Computed values

Within HSE06, a substitutional Ni impurity at the Al site (Ni_Al) in AlN (charge -1, spin 1, about Cs symmetry) is found to have a net spin on all the Al atoms of 0.03 electrons, a net spin on all the N atoms of 0.25 electrons and a net spin on all the Ni atoms of 1.72 electrons.
A Si–Mg defect pair (Si_Al–Mg_Al) in theta-Al₂O₃ (charge +1, spin 1/2, on the Al site with 4 O at a mean 1.77 Å and the Al site with 6 O at a mean 1.93 Å, about C1 symmetry) was studied in r²SCAN on HSE06 geometries (remark: HSE06, which gave the structure, may spread the hole too far), where its net spin on all the Al atoms equals -0.02 electrons, its net spin on all the Mg atoms equals 0.00 electrons, its net spin on all the O atoms equals 1.02 electrons and its net spin on all the Si atoms equals 0.00 electrons.
Within DD-PBE0 on HSE06 geometries, a N–Al defect pair (N_O–Al_Zr) in ordered Hf₀.₅Zr₀.₅O₂ (Pc) (polar orthorhombic phase, Hf and Zr in alternate (001) planes, charge +1, spin 1/2, on the O site with 1 Hf and 2 Zr at a mean 2.11 Å, about C1 symmetry) is found to have a net spin on all the Al atoms of 0.00 electrons, a net spin on all the Hf atoms of 0.00 electrons, a net spin on all the N atoms of 0.81 electrons, a net spin on all the O atoms of 0.18 electrons and a net spin on all the Zr atoms of 0.01 electrons.
Within DD-PBE0 on HSE06 geometries, a Ti–Al defect pair (Ti_Hf–Al_Si) in HfSiO₄ (I4₁/amd) (charge +2, spin 3/2, about C1 symmetry) is found to have a net spin on all the Al atoms of -0.01 electrons, a net spin on all the Hf atoms of -0.04 electrons, a net spin on all the O atoms of 3.09 electrons, a net spin on all the Si atoms of -0.01 electrons and a net spin on all the Ti atoms of -0.04 electrons.